anatase (TiO2), Co_Ti center, net charge +1, S = 1 spin state, roughly Cs-symmetric
functional: r2SCAN on HSE06 geometries
remark: a lower, rearranged state exists
N↑ − N↓ summed over all Co atoms: 1.00 electrons
N↑ − N↓ summed over all O atoms: 1.03 electrons
N↑ − N↓ summed over all Ti atoms: -0.03 electrons